Computed values

crystal	symmetry	case	functional	result
La₃Ta₂N₆	-	thin (101)-oriented layer, thickness ~12 Å, Cr replacing the outermost Ta atoms	HSE	magnetization M 0.1 Bohr magnetons per atom
Hf₂ZrVMn₂Si₄	Cm	-	GGA-PBEsol	longitudinal sound velocity v_l (polycrystalline) 6.090 km s⁻¹; S-wave velocity of the polycrystalline material 3.413 km s⁻¹; Debye temperature derived from elastic moduli 458.8 K